Simulation summary

With DFT-PBEsol, we obtain for V3SbRh12 (space group Im-3m) a density of electronic states g(E) within roughly 0.4 eV on either side of the Fermi level of 0.783 states/eV per atom and an E_mix (ref. VRh3 and SbRh3, both Pm-3m) of 2.097 meV per atom.